DFT results

Crystal & Symmetry & Case & Theory & Remark & Result \\
\hline
Ga2TiO5 & Cmcm & - & r2SCAN & - & ε_elec from r2SCAN 4.39 \\
Pb2OS & P4/nmm & - & DD-RSH-CAM & - & theoretical fundamental gap at the DD-RSH-CAM level 2.17 eV \\
RbKGe2O3 & R-3m & - & r2SCAN & - & theoretical smallest direct band-gap energy E_g,dir 1.70 eV \\
TlPb2O2Br & P4mm & - & HSE06+D3 & - & average volume per atom 23.1 Å3/atom \\
Be–O pair defect (host: Ga21In15N36, thickness: 10 nm) & - & - & VASP (HSE06 on PBE+U geometries) & - & defect level position above E_v 0.3320 eV \\
NiSn2 & Fm-3m & (111) surface plane, non-spin-polarized & r2SCAN+rVV10 & - & electron work function 4.39 eV \\
Ba4Ge4H & Pmmn & (001) surface plane & r2SCAN+rVV10 & - & γ_surf 0.50 J/m² \\
NaCaErF6 & P3 & - & r2SCAN & 4f levels left out & theoretical band-gap energy 8.57 eV \\
Ba2LaRh3Si3 & Pmmn & - & r2SCAN+rVV10 & - & enthalpy of formation -0.86 eV atom⁻¹ \\
Ca3Mg & Pm-3m & - & PBE & - & enthalpy of formation -0.01 eV atom⁻¹ \\
InAs on Ga2AsSb (ε = +0.5%) with cation-first stacking & - & - & our DFT code (r2SCAN) & positive if it keeps its carrier in the second material & valence band discontinuity 0.286 eV; CB offset -0.313 eV \\
ZnNiF6 & P312 & - & HSE06 & - & theoretical smallest direct band-gap energy E_g,dir 4.04 eV \\